formula & space group & method & result \\
\hline
Tm₂OS₂ & P2₁/c & r²SCAN & electron mass (along b) 1.3 m_e; electron mass (at 20° from [10−1]) 2.9 m_e; electron mass (at 9° from [101]) 8.0 m_e \\
Rb₃Ac₃ZrO₈ & R3̄m & r²SCAN & energy above hull 64 meV/atom; cohesive energy 5.68 eV/atom; density 6.07 g/cm³; formation energy with spin-orbit coupling -2.934 eV/atom \\
Rb₂Mg₃NpF₁₂ & R3̄m & r²SCAN & volume 14.4 Å³ per atom \\
Nb₅Ge₃C & P6₃/mcm & r²SCAN & electrons per atom (filled shells, Nb 4d) 4.2; band centre from the Fermi level (filled shells, Nb 4d) -2.93 eV; electrons per atom (filled shells, Ge 4s) 1.2; band centre from the Fermi level (filled shells, Ge 4s) -9.65 eV; electrons per atom (filled shells, Ge 4p) 2.8; band centre from the Fermi level (filled shells, Ge 4p) -3.71 eV \\